Calculated properties

compound	space group	system	functional	remark	result
amorphous In-Ga-Zn oxide (In:Ga:Zn = 4:2:3)	-	O atom (bonded to 3 In and 1 Zn; 3.19 Å from the defect) at an O vacancy holding two H (charge +2; as one H on metal and a hydroxyl; the missing O was bonded to 3 In; nearest metals In at 2.1 Å, In at 2.5 Å, Zn at 2.8 Å, In at 2.9 Å and Zn at 3.4 Å)	r²SCAN	not checked against measurements; a learned potential made the glass; without the cell's charged background, about 0.2 eV higher per unit of positive charge; with the core hole its sign may differ	initial-state ΔBE(O 1s) vs. the O mean in the defect-free film 0.34 eV; initial-state ΔBE(O 1s) vs. the same atom without the defect 0.04 eV
Ta	Im-3m, no. 229	In solute atom at an Ta lattice site, coherent TB on (112),, after a lateral shift from the ideal structure	RPBE on r2SCAN geometries	not checked against measurements	E_seg at the site nearest the fault plane, negative for binding -0.034 eV
perovskite (SrHfO3)_8 cell with 1 O missing and Mg occupying 1 of the Hf positions	-	energetically preferred among sampled configurations, mechanically free, P1 structure	DD-PBE0 on r2SCAN+rVV10 geometries	not checked against measurements	calculated E_gap 5.0 eV
wurtzite AlN	P63mc	Y on Al's site next to interstitial H, in its lowest form at each charge	DD-r2SCAN	not checked against measurements	P_min (q = +1, E_F at VBM), lowest principal value of the elastic dipole tensor P_ij (P > 0 for expansion) 17.6 eV; intermediate principal value of the elastic dipole tensor (positive = expansive) for charge state +1, Fermi level at the VBM 18.2 eV; highest elastic dipole principal value for the defect with charge +1, Fermi level at the top of the valence band (expansion positive) 21.8 eV
interstitial H near the interface of amorphous ZrO2 on amorphous Al2O3	-	2.2 Å into the amorphous Al2O3 from interface 1, bonded to 1 O at charge +1, bonded to 1 Al at charge -1	HSE	one site in one model; this method missed its lab check	ε(+1/-1) − E_VBM, a-ZrO2 4.05 eV; CTL (+1/-1) depth below the a-ZrO2 CBM 1.01 eV; ε(+1/-1) − E_VBM, a-Al2O3 4.02 eV; CTL (+1/-1) depth below the a-Al2O3 CBM 1.41 eV
C	Fd-3m	As on C's site next to O on C's site, in its lowest form at each charge	DD-r2SCAN	-	P_min (q = +1, E_F at VBM), lowest principal value of the elastic dipole tensor P_ij (P > 0 for expansion) 8.0 eV; intermediate principal value of the elastic dipole tensor (positive = expansive) for charge state +1, Fermi level at the VBM 34.3 eV; highest elastic dipole principal value for the defect with charge +1, Fermi level at the top of the valence band (expansion positive) 66.3 eV
bare C54 TiSi2(001) surface	-	inhibitor layer of aniline (bound by aniline → C6H6N* + H*), 1.57 nm² supercell	r2SCAN+rVV10	this method missed its lab check on layers' densities and losses; the slab has a lower form	reaction energy per added molecule from 0 to 0.6 per nm² -1.68 eV; reaction energy per added molecule from 0.6 to 1.3 per nm² -1.62 eV; reaction energy per added molecule from 1.3 to 1.9 per nm² -1.65 eV; reaction energy per added molecule from 1.9 to 2.6 per nm² -1.34 eV; reaction energy per added molecule from 2.6 to 3.2 per nm² -1.17 eV; reaction energy per added molecule from 3.2 to 3.8 per nm² -1.32 eV
amorphous oxide with a metal composition of In:Ga:Zn = 3:1:1	-	Ga atom (neighbours O at 1.86, 1.90, 1.97 and 2.03 Å; H at 1.67 Å; nearest metal Zn at 2.94 Å; 1.67 Å from the defect) at an O vacancy holding two H (charge +2; as one H on metal and a hydroxyl; the missing O was bonded to 3 In and 1 Ga; nearest metals Ga at 1.7 Å, In at 2.3 Å, In at 2.6 Å, In at 2.9 Å and In at 3.3 Å)	r²SCAN	such values missed their lab check; a learned potential made the glass	quadrupole interaction constant C_Q of the ⁷¹Ga nucleus -7.9 MHz; quadrupolar asymmetry parameter η_Q 0.19
amorphous oxide of In and Zn in the atomic ratio 1:3	-	O atom (bonded to 4 Zn; 3.09 Å from the defect) at an O vacancy holding one H (charge -1; as H on metal; the missing O was bonded to 4 Zn; nearest metals Zn at 1.3 Å, Zn at 1.7 Å, Zn at 1.7 Å, Zn at 2.8 Å and In at 3.3 Å)	LAK on r2SCAN geometries	such values missed their lab check; a learned potential made the glass; it may ionize in a larger cell; metals trap two of the electrons, and in HSE06 such forms are almost never as stable as charge +1; includes a lasting rearrangement of the glass	C_Q(¹⁷O) 1.91 MHz
surface decomposition of Mo(C2H5)* to Mo* + C2H5* over Mo(110)	-	-	rev-vdW-DF2	this method missed its lab check	activation energy (E_a) relative to the adsorbed reactant state 0.15 eV
one platinum atom incorporated on the silicon sublattice of CoSi at 3.0 Å below the Co/Si-terminated (100) face	-	-	r2SCAN+rVV10 on rescaled rev-vdW-DF2 geometries	the same calculation in rev-vdW-DF2 missed its lab check on pure metals; the slab may have a lower magnetic state; the clean slab may be magnetic	substitutional energy of Pt at the Si site (μ_Pt and μ_Si from the pure solids) 2.33 eV
HF adsorbed on Ru(0001) already carrying 9.8 F adatoms per square nanometre	-	surface cell area 1.02 nm²	rev-vdW-DF2	this method missed its lab check on clean surfaces; an adsorbed state may be short-lived; it binds differently on the clean surface	ΔE_ads relative to the clean surface (positive = weaker adsorption) -0.52 eV
β-Si3N4 (0001) facet functionalized with NH2 at 6.0/nm² and NH at 6.0/nm²	-	Cl atom (in Cl3Si; bonded to Si; one of 3 alike) of the adsorbed product of the step N-H* + SiCl4 → N-SiCl3* + HCl, surface concentration Γ = 0.67 nm⁻²	r2SCAN on r2SCAN+rVV10 geometries	the product may have lower forms	ground-state partial charge on Cl from Bader analysis -0.76 e; Q_Bader of Cl (final state, incl. core-hole charge) 0.02 e; adsorbate Bader electron gain in the core-hole state (overstates charge transfer) 0.13
pristine GaN (10-10) facet	-	Cl atom (bonded to Ga of the surface) of the adsorbed product of the step HfCl4 → HfCl3* + Cl*, surface concentration Γ = 1.01 nm⁻²	r2SCAN ΔSCF on r2SCAN+rVV10 geometries	not checked against measurements; the product may have lower forms	Cl 2p3/2 binding energy minus that of Cl bonded to Hf in gaseous HfCl4 -3.05 eV; Cl 2p3/2 binding-energy shift excluding final-state relaxation, relative to Cl bound to Hf in gaseous HfCl4 -1.56 eV; screening term in ΔE_B(Cl 2p3/2) relative to Hf-bound Cl in HfCl4(g) -1.49 eV
SiClI(ads) → SiI(ads) + Cl(ads) on Si-terminated TaSi2(10-12)	-	-	r2SCAN+rVV10//rev-vdW-DF2	not checked against measurements	ΔE of reaction with adsorbates at infinite separation -0.86 eV
ZnTe	F-43m	coherent twin boundary on (111), a rotation twin, with 10×10²⁰ free holes per cm³	PBEsol on r2SCAN geometries	not checked against measurements	fault energy per unit area 11.0 mJ/m²